HSE06 on r2SCAN geometries predicts that a Ga atom (bonded to 4 O; 2.51 Å from the defect) at interstitial H (charge -1; as H on metal; nearest metals Ga at 1.7 Å, Zn at 1.7 Å, Ga at 2.5 Å, In at 3.5 Å and In at 3.6 Å) in amorphous oxide with a metal composition of In:Ga:Zn = 2:3:1 (remark: such values missed their lab check; a learned potential made the glass; usually not the lowest form at this charge; includes a lasting rearrangement of the glass) has a ⁷¹Ga NMR quadrupolar coupling parameter C_Q of -23.6 MHz.
LAK on r2SCAN geometries gives a Ga atom (bonded to 5 O and 1 H; to 5 O without the defect; 1.92 Å from the defect) at an O vacancy holding one H (charge -1; as H on metal; the missing O was bonded to 2 Ga; nearest metals Ga at 1.9 Å, Ga at 2.3 Å, Zn at 2.6 Å, Ga at 2.9 Å and Zn at 3.0 Å) in amorphous oxide with a metal composition of In:Ga:Zn = 1:4:1 (remark: such values missed their lab check; a learned potential made the glass; metals trap two of the electrons, and in HSE06 such forms are almost never as stable as charge +1) a ⁷¹Ga NMR quadrupolar coupling parameter C_Q of 29.1 MHz.
r2SCAN gives a Ga atom (bonded to 5 O; 3.80 Å from the defect) at interstitial H (charge -1; as H on metal; nearest metals Ga at 1.5 Å, Ga at 2.4 Å, Ga at 3.1 Å, Ga at 3.2 Å and Ga at 3.3 Å) in Ga₂O₃ with an amorphous structure (remark: such values missed their lab check; a learned potential made the glass; usually not the lowest form at this charge) a ⁷¹Ga NMR quadrupolar coupling parameter C_Q of -14.8 MHz and an electric field gradient asymmetry parameter of 0.43.
HSE06 on r2SCAN geometries gives a Ga atom (bonded to 4 O at 1.81 to 1.97 Å) in a-Ga-Zn-O (cation ratio Ga:Zn = 1:1) (defect-free, quenched sample 8) (remark: such values missed their lab check; a learned potential made the glass) a ⁷¹Ga NMR quadrupolar coupling parameter C_Q of -21.1 MHz.
LAK on r2SCAN geometries predicts that a Ga atom (bonded to 5 O; 3.30 Å from the defect) at interstitial H (charge -1; as H on metal; nearest metals Zn at 1.7 Å, Ga at 1.7 Å, Ga at 3.2 Å, Ga at 3.3 Å and Ga at 3.4 Å) in amorphous Ga-Zn oxide (Ga:Zn = 2:1) (remark: such values missed their lab check; a learned potential made the glass; usually not the lowest form at this charge; includes a lasting rearrangement of the glass) has a ⁷¹Ga NMR quadrupolar coupling parameter C_Q of 14.8 MHz.
LAK on r2SCAN geometries predicts that a Ga atom (bonded to 4 O; 3.85 Å from the defect) at interstitial H (charge +1; as a hydroxyl; nearest metals Zn at 2.4 Å, In at 2.5 Å, Zn at 2.6 Å, Ga at 2.8 Å and Zn at 3.5 Å) in amorphous oxide with a metal composition of In:Ga:Zn = 1:3:2 (remark: such values missed their lab check; a learned potential made the glass) has a ⁷¹Ga NMR quadrupolar coupling parameter C_Q of 20.3 MHz.
LAK on r2SCAN geometries predicts that a Ga atom (bonded to 5 O; 3.37 Å from the defect) at an O vacancy with one H 2.2 Å away (charge -1; as H on metal; the missing O was bonded to 1 In, 1 Ga and 2 Zn; the metals nearest to the vacant site are Ga at 1.7 Å, Zn at 1.8 Å, Zn at 2.3 Å, In at 2.4 Å and Zn at 2.9 Å) in non-crystalline InGaZnO₄ formed by cooling at 3 kelvin per picosecond (remark: such values missed their lab check; a learned potential made the glass; metals trap two of the electrons, and in HSE06 such forms are almost never as stable as charge +1) has a ⁷¹Ga NMR quadrupolar coupling parameter C_Q of -5.2 MHz.
r2SCAN gives a Ga atom (bonded to 4 O; 3.15 Å from the defect) at an O vacancy holding two H (charge +2; as one H on metal and a hydroxyl; the missing O was bonded to 3 Ga; nearest metals Ga at 1.8 Å, Ga at 2.3 Å, Ga at 2.7 Å, Ga at 3.0 Å and Ga at 3.0 Å) in a-In-Ga-O (cation ratio In:Ga = 1:2) (remark: such values missed their lab check; a learned potential made the glass) a ⁷¹Ga NMR quadrupolar coupling parameter C_Q of -20.9 MHz and an electric field gradient asymmetry parameter of 0.35.
r2SCAN gives a Ga atom (bonded to 5 O; 3.92 Å from the defect) at an O vacancy (charge +2; the missing O was bonded to 2 In and 1 Ga; nearest metals In at 2.3 Å, Ga at 2.3 Å, In at 2.4 Å, Ga at 3.2 Å and In at 3.4 Å) in a-In-Ga-O (cation ratio In:Ga = 3:1) (remark: such values missed their lab check; a learned potential made the glass; includes a lasting rearrangement of the glass; the sign means little, as η is near 1) a ⁷¹Ga NMR quadrupolar coupling parameter C_Q of 10.2 MHz and an electric field gradient asymmetry parameter of 0.90.
HSE06 on r2SCAN geometries gives a Ga atom (bonded to 4 O at 1.81 to 1.87 Å) in a-In-Ga-O (cation ratio In:Ga = 1:5) (defect-free, quenched sample 4) (remark: such values missed their lab check; a learned potential made the glass) a ⁷¹Ga NMR quadrupolar coupling parameter C_Q of 10.6 MHz.
LAK on r2SCAN geometries gives a Ga atom (bonded to 5 O; 3.55 Å from the defect) at interstitial H (charge -1; as H on metal; nearest metals Ga at 1.5 Å, Ga at 2.7 Å, Ga at 2.8 Å, Ga at 3.2 Å and Zn at 3.4 Å) in amorphous Ga-Zn oxide (Ga:Zn = 5:1) (remark: such values missed their lab check; a learned potential made the glass; usually not the lowest form at this charge) a ⁷¹Ga NMR quadrupolar coupling parameter C_Q of -26.0 MHz.
LAK on r2SCAN geometries predicts that a Ga atom (with a share of the trapped electrons; neighbours O at 1.84, 1.85 and 2.04 Å; nearest metal In at 2.71 Å; 2.52 Å from the defect) at interstitial H (charge -1; as a hydroxyl; nearest metals Ga at 2.4 Å, Ga at 2.5 Å, In at 3.1 Å, Ga at 3.3 Å and Ga at 3.3 Å) in amorphous oxide with a metal composition of In:Ga:Zn = 1:2:1 (remark: such values missed their lab check; a learned potential made the glass; metals trap two of the electrons, and in HSE06 such forms are almost never as stable as charge +1; includes a lasting rearrangement of the glass) has a ⁷¹Ga NMR quadrupolar coupling parameter C_Q of 28.3 MHz and an electric field gradient asymmetry parameter of 0.60.